Crystal & Symmetry & Case & Theory & Result \\
\hline
ordered Si$_{0.5}$Ge$_{0.5}$ & No. 51 & -1.5% biaxial strain in the (001) plane & DFT (r2SCAN) & d$_{max}$ from Si to its first coordination shell 2.386 Å; ε$_{zz}$ (z normal to the (001) plane) 1.075 % \\
Ga$_2$AlAs$_3$ & No. 119 & - & DFT (LDA) & hole conductivity effective mass (directional harmonic mean) 0.128 m0 \\
TiTaW$_2$ & No. 99 & - & DFT-PBEsol & density 15.33 g/cm^3; average distance from each atom to its closest neighbor 2.732 Å; a 3.159 Å; lattice parameter c 6.473 Å; d$_{avg}$ (W site to first-shell neighbours) 2.856 Å \\
rock-salt HfC & Fm-3m & at 8 GPa & DFT-PBE & average volume per atom 12.2 Å^3/atom \\